Computed values

crystal  space group  case  theory  remark  result
GaTaO$_4$  Cmmm  -  DFT-HSE06  -  V/N 10.9 Å³/atom
CSe$_2$  Pna2$_1$  -  evGW0@r2SCAN  -  computed VBM–CBM gap 4.44 eV
Cu4Ag2Al9  P-1  -  DFT-PBEsol  -  computed VBM–CBM gap 0.00 eV
orthorhombic Al12W2NbTi  Pmmm  -  DFT-PBEsol  -  bulk modulus 138 GPa
Hf$_2$RhAu$_3$  P4mm  -  DFT-r2SCAN  -  lattice constant a 3.497 angstrom; unit-cell edge length c 8.682 angstrom; mass density 16.44 g/cm³; mean NN distance 2.816 angstrom
Hg2SnGeP4  I-4  -  AM05  -  computed VBM–CBM gap 0.00 eV
chalcopyrite AgGaSe$_2$  -  [110]–[001] shear strain: +1.5%  DFT-PBEsol  doubtful: the gap is so narrow that the bands may be inverted  electron effective mass m* 0.04 m_e
Ca$_3$NiO$_4$  R$\bar{3}$c  -  GAM  doubtful: it includes the strain energy of another functional's geometry  E$_{form}$ -1.93 eV per atom
Na2Nb2SeS5  Cm  -  DFT-r2SCAN  -  mass density 3.921 g/cm³; mean NN distance 2.555 angstrom; lattice constant a 14.38 angstrom; lattice parameter b 3.442 angstrom; unit-cell edge length c 8.061 angstrom; conventional unit cell angle β 90.61 deg
In$_5$GaP$_4$Sb$_2$  Pmm2  -  DFT-HSE06  -  computed VBM–CBM gap 0.56 eV
MgSiB$_4$  P6/mmm  -  mBEEF  -  near-Fermi-level density of states (DOS, window half-width ≈ 0.2 eV) 0.155 states/eV per atom
NbAu$_2$Co  P4/mmm  -  PET-OMat-S (machine-learned potential)  doubtful: it relaxed to a cell whose proportions differ from the given one's by over 8%  polycrystalline shear modulus in the Voigt-Reuss-Hill approximation 21.64 GPa; Young's modulus E in the Hill approximation 62.19 GPa; C$_{11}$ 190.6 GPa; C$_{12}$ 140.9 GPa; C$_{13}$ 155.3 GPa; C$_{33}$ 194.7 GPa
C$_2$N$_4$O$_4$S$_3$  C2/c  -  HSE06+D3(BJ)  -  computed VBM–CBM gap 2.63 eV
Fe$_3$Ir  P4/mmm  (001) plane strained biaxially by +3.6%  DFT (LDA)  -  near-Fermi-level density of states (DOS, window half-width ≈ 0.2 eV) 0.835 states/eV per atom; ⟨v$_F$⟩ 3.093 10⁵ m/s; spin polarization near the Fermi level -13.75 %; maximum site-projected spin moment 2.739 μB
MgBe3Se4  P-43m  -  PET-OMat-S (machine-learned potential)  -  V/N 19.6 Å³/atom
K$_2$Li$_2$SrP$_2$  R$\bar{3}$m  -  DFT-r2SCAN  -  lattice constant a 4.503 angstrom; unit-cell edge length c 35.55 angstrom; mass density 1.929 g/cm³; mean NN distance 2.872 angstrom; shortest bond length from K to its first coordination sphere 3.246 angstrom; longest K bond length in the first coordination shell 3.260 angstrom
AgIn$_2$PSe$_2$  I$\bar{4}$m2  -  sX-LDA  -  computed smallest direct gap 0.626 eV
SnGe$_{12}$Pb$_3$  Pm  -  DFT-r2SCAN  -  E$_{form}$ 0.12 eV per atom
Sr3Ag2Zn2As4  P-3m1  -  PET-MAD-S 1.6 (machine-learned potential)  -  bulk modulus 55 GPa
TiVPt$_{14}$  Imm2  -  DFT-PBEsol  -  V/N 14.9 Å³/atom
VAu  R$\bar{3}$m  -  DFT-r2SCAN  -  E$_{form}$ 0.21 eV per atom
MnPt$_3$Se$_8$  C2/m  -  OFR2  -  net magnetic moment μ 0.26 μB per atom
CsKSe  P4/nmm  at the lattice parameters of CsTlSe  SCAN  -  computed VBM–CBM gap 2.61 eV
TiSn$_2$O$_6$  P$\bar{3}$1m  at the lattice parameters of ZrSn$_2$O$_6$  DFT-r2SCAN  -  polycrystalline shear modulus in the Voigt-Reuss-Hill approximation 95.50 GPa; Young's modulus E in the Hill approximation 235.6 GPa; C$_{11}$ 290.8 GPa; C$_{12}$ 116.0 GPa; C$_{13}$ 81.99 GPa